a-SiO₂ slab with 4.1 surface OH per nm², MoOCl4 adsorbed on a full inhibitor layer of ethanol (bound by EtOH + OH* → C2H5O* + H2O; 3.4 per nm²), 1.45 nm² cell
functional: transition-state theory on r²SCAN+rVV10
remark: not checked against measurements; one patch of a glass that a learned potential made; the slab has a lower form; with estimated vibrations
kB T² d ln k_des/dT for molecular desorption at 400 °C: 0.50 eV
log10 of the attempt frequency for molecular desorption in s⁻¹ at 400 °C: 16.6
log10 k_des (k_des in s⁻¹) for desorption of the intact molecule at 250 °C: 11.7
log10 k_des (k_des in s⁻¹) for desorption of the intact molecule at 400 °C: 12.8

clean W(110), (cyclopentadienyl)tris(dimethylamido)hafnium adsorbed on a full inhibitor layer of iodoethane (bound by EtI → C2H4* + I* + ½ H2; 2.7 per nm²), less one molecule per cell,, 1.48 nm² cell
functional: transition-state theory on r²SCAN+rVV10
remark: not checked against measurements; the inhibitors move aside, over an unknown barrier; the reference layer relaxed to a lower form; with estimated vibrations
kB T² d ln k_des/dT for molecular desorption at 250 °C: 1.41 eV
log10 of the attempt frequency for molecular desorption in s⁻¹ at 250 °C: 24.0
log10 k_des (k_des in s⁻¹) for desorption of the intact molecule at 150 °C: 7.2
log10 k_des (k_des in s⁻¹) for desorption of the intact molecule at 250 °C: 10.4
log10 k_des (k_des in s⁻¹) for desorption of the intact molecule at 350 °C: 12.6

TiN (100), bare, (2,4-dimethylpentadienyl)(ethylcyclopentadienyl)ruthenium adsorbed, 1.16 nm² cell
functional: transition-state theory on r²SCAN+rVV10
remark: not checked against measurements
kB T² d ln k_des/dT for molecular desorption at 250 °C: 1.09 eV
log10 of the attempt frequency for molecular desorption in s⁻¹ at 250 °C: 17.9
log10 k_des (k_des in s⁻¹) for desorption of the intact molecule at 150 °C: 4.9
log10 k_des (k_des in s⁻¹) for desorption of the intact molecule at 250 °C: 7.4
log10 k_des (k_des in s⁻¹) for desorption of the intact molecule at 350 °C: 9.0
log10 k_des (k_des in s⁻¹) for desorption of the intact molecule at 450 °C: 10.2

a-Al₂O₃ slab with 7.2 surface OH per nm², MoCl5 adsorbed on a full inhibitor layer of trichloro(propyl)silane (bound by Si(nPr)Cl3 + H* → SiC3H7Cl2* + HCl; 2.7 per nm²), 1.11 nm² cell
functional: transition-state theory on HSE06-D3(BJ)//r²SCAN+rVV10
remark: not checked against measurements; one patch of a glass that a learned potential made; the slab has a lower form; with estimated vibrations
kB T² d ln k_des/dT for molecular desorption at 400 °C: 0.90 eV
log10 k_des (k_des in s⁻¹) for desorption of the intact molecule at 250 °C: 7.8
log10 k_des (k_des in s⁻¹) for desorption of the intact molecule at 400 °C: 9.8
log10 k_des (k_des in s⁻¹) for desorption of the intact molecule at 550 °C: 11.0

amorphous Si3N4 with 4.3 NH2 and 4.3 NH per nm², bis(cyclopentadienyl)dihydridomolybdenum adsorbed on a full inhibitor layer of acetylacetone (enol) (bound by Hacac + NH2* → C5H7O2* + NH3; 3.4 per nm²), less one molecule per cell,, 1.16 nm² cell
functional: transition-state theory on r²SCAN+rVV10
remark: not checked against measurements; one patch of a glass that a learned potential made; the slab has a lower form; with estimated vibrations
kB T² d ln k_des/dT for molecular desorption at 250 °C: 0.63 eV
log10 of the attempt frequency for molecular desorption in s⁻¹ at 250 °C: 17.0
log10 k_des (k_des in s⁻¹) for desorption of the intact molecule at 150 °C: 9.5
log10 k_des (k_des in s⁻¹) for desorption of the intact molecule at 250 °C: 10.9
log10 k_des (k_des in s⁻¹) for desorption of the intact molecule at 350 °C: 11.9

bare Ru(0001), RuO4 adsorbed on a full inhibitor layer of hexafluoroacetylacetone (enol) (bound by Hhfac → C5HO2F6* + ½ H2; 2.5 per nm²), less one molecule per cell,, 1.57 nm² cell
functional: transition-state theory on r²SCAN+rVV10
remark: not checked against measurements; with estimated vibrations
kB T² d ln k_des/dT for molecular desorption at 250 °C: 4.64 eV
log10 of the attempt frequency for molecular desorption in s⁻¹ at 250 °C: 17.7
log10 k_des (k_des in s⁻¹) for desorption of the intact molecule at 150 °C: -37.6
log10 k_des (k_des in s⁻¹) for desorption of the intact molecule at 250 °C: -27.0
log10 k_des (k_des in s⁻¹) for desorption of the intact molecule at 350 °C: -19.8

amorphous HfO2 with 6.7 OH per nm², MoCl5 adsorbed on a full inhibitor layer of acetic acid (bound by AcOH + OH* → C2H3O2* + H2O; 6.7 per nm²), less one molecule per cell,, 1.19 nm² cell
functional: transition-state theory on optB88-vdW//r²SCAN+rVV10
remark: not checked against measurements; one patch of a glass that a learned potential made; with estimated vibrations
kB T² d ln k_des/dT for molecular desorption at 400 °C: 1.42 eV
log10 k_des (k_des in s⁻¹) for desorption of the intact molecule at 250 °C: 5.4
log10 k_des (k_des in s⁻¹) for desorption of the intact molecule at 400 °C: 8.4
log10 k_des (k_des in s⁻¹) for desorption of the intact molecule at 550 °C: 10.4

a-TiO₂ slab with 4.1 surface OH per nm², MoCl5 adsorbed on a full inhibitor layer of ethanol (bound by EtOH + OH* → C2H5O* + H2O; 4.1 per nm²), less one molecule per cell,, 1.46 nm² cell
functional: transition-state theory on rev-vdW-DF2//r²SCAN+rVV10
remark: not checked against measurements; one patch of a glass that a learned potential made; with estimated vibrations
kB T² d ln k_des/dT for molecular desorption at 400 °C: 1.21 eV
log10 k_des (k_des in s⁻¹) for desorption of the intact molecule at 250 °C: 6.9
log10 k_des (k_des in s⁻¹) for desorption of the intact molecule at 400 °C: 9.5
log10 k_des (k_des in s⁻¹) for desorption of the intact molecule at 550 °C: 11.2